Computed values

RPBE//r2SCAN+rVV10 gives the removal of one surface atom as IrCl(g) on Ir(111), with a quarter layer of O in fcc hollows (2×2), after adsorbing 7.9 Cl per nm² (1.02 nm² cell) (remark: not checked against measurements; an upper bound) a removal energy at the easiest site found, with any ligands taken from the surface of 3.72 eV.
rev-vdW-DF2//r2SCAN+rVV10 predicts that the removal of one surface atom as H2O(g) on initially clean m-HfO2(001) with 8.5 HF/nm² adsorbed (rearranged structure) (1.05 nm² cell) (remark: not checked against measurements; a rebuilt layer, which a real surface needn't reach; an upper bound) has a removal energy at the easiest site found, with any ligands taken from the surface of 0.78 eV.
rev-vdW-DF2//r2SCAN+rVV10 predicts that the removal of one surface atom as Cu(g) on bare Cu(100) (1.01 nm² cell) (remark: not checked against measurements; an upper bound) has a removal energy at the easiest site found, with any ligands taken from the surface of 4.13 eV.
rev-vdW-DF2//r2SCAN+rVV10 gives the removal of one surface atom as H2O(g) on bixbyite-type Y2O3(111) with 3.1 HF per nm² adsorbed on the clean surface (1.94 nm² cell) (remark: not checked against measurements; an upper bound) a removal energy at the easiest site found, with any ligands taken from the surface of 1.47 eV.
RPBE//r2SCAN+rVV10 gives the removal of one surface atom as SiBr(g) on Si0.5Ge0.5(100)-(2×1) surface with one H on each dimer atom, after Br has replaced 1.6 H per nm² (1.23 nm² cell) (remark: not checked against measurements; an upper bound; one random arrangement of the alloy) a removal energy at the easiest site found, with any ligands taken from the surface of 4.93 eV.
rev-vdW-DF2//r2SCAN+rVV10 predicts that the removal of one surface atom as AlO(g) on initially unpassivated aluminum (100) surface with oxygen adsorbed to an areal density of 0.8 atoms/nm² (1.27 nm² cell) (remark: not checked against measurements; a rebuilt layer, which a real surface needn't reach; an upper bound) has a removal energy at the easiest site found, with any ligands taken from the surface of 5.41 eV.
r2SCAN+rVV10 predicts that the removal of one surface atom as SiCl3(g) on Si(111), with one Cl on each top Si atom, after adsorbing 3.5 Cl per nm² (1.15 nm² cell) (remark: not checked against measurements; a rebuilt layer, which a real surface needn't reach; an upper bound) has a removal energy at the easiest site found, with any ligands taken from the surface of 2.23 eV.
RPBE//r2SCAN+rVV10 gives the removal of one surface atom as Ti(g) on initially bare TiN(100), after adsorbing 22.4 O per nm² (0.71 nm² cell) (remark: not checked against measurements; a rebuilt layer, which a real surface needn't reach; an upper bound; the slab may be too thin) a removal energy at the easiest site found, with any ligands taken from the surface of 8.25 eV.
r2SCAN+rVV10 gives the removal of one surface atom as Mo(g) on initially bare Mo(110), after adsorbing 1.2 Br per nm² (0.84 nm² cell) (remark: not checked against measurements; an upper bound) a removal energy at the easiest site found, with any ligands taken from the surface of 7.21 eV.
r2SCAN+rVV10 gives the removal of one surface atom as AlBr3(g) on initially bare AlN(10-10), after replacing 2.2 N per nm² by 3 Br each (0.93 nm² cell) (remark: not checked against measurements; an upper bound) a removal energy at the easiest site found, with any ligands taken from the surface of 5.26 eV.
RPBE//r2SCAN+rVV10 predicts that the removal of one surface atom as RuH(g) on clean RuAl(110) surface after uptake of 12.0 H atoms/nm² (1.00 nm² cell) (remark: not checked against measurements; an upper bound; r2SCAN+rVV10's magnetism here may be an artefact) has a removal energy at the easiest site found, with any ligands taken from the surface of 6.24 eV.
HSE06//r2SCAN+rVV10 predicts that the removal of one surface atom as H2O(g) on rearranged form of amorphous SiO2 with OH, after adsorbing 5.5 HF per nm² (1.45 nm² cell) (remark: not checked against measurements; a rebuilt layer, which a real surface needn't reach; an upper bound; one patch of a glass that a learned potential made) has a removal energy at the easiest site found, with any ligands taken from the surface of 0.36 eV.
rev-vdW-DF2//r2SCAN+rVV10 gives the removal of one surface atom as H2O(g) on initially clean bixbyite In2O3(111) with 6.8 adsorbed H atoms per nm² (1.78 nm² cell) (remark: not checked against measurements; a rebuilt layer, which a real surface needn't reach; an upper bound; electrons probably enter the slab's conduction band, so it's sensitive to the cell and method) a removal energy at the easiest site found, with any ligands taken from the surface of 0.80 eV.
HSE06//r2SCAN+rVV10 predicts that the removal of one surface atom as ZnF2(g) on initially bare wurtzite ZnO(10-10) with 0.7 O per 100 Å² each replaced by 2 F (1.34 nm² cell) (remark: not checked against measurements; an upper bound) has a removal energy at the easiest site found, with any ligands taken from the surface of 3.68 eV.
RPBE//r2SCAN+rVV10 predicts that the removal of one surface atom as Ru(g) on initially bare Ru(10-10), after adsorbing 17.4 O per nm² (0.92 nm² cell) (remark: not checked against measurements; a rebuilt layer, which a real surface needn't reach; an upper bound; r2SCAN+rVV10's magnetism here may be an artefact) has a removal energy at the easiest site found, with any ligands taken from the surface of 7.01 eV.
r2SCAN+rVV10 gives the removal of one surface atom as H2O(g) on HF/a-Al2O3 (coverage 5.4 nm⁻², clean starting surface) (1.11 nm² cell) (remark: not checked against measurements; a rebuilt layer, which a real surface needn't reach; an upper bound; one patch of a glass that a learned potential made; the slab may be too thin) a removal energy at the easiest site found, with any ligands taken from the surface of 1.44 eV.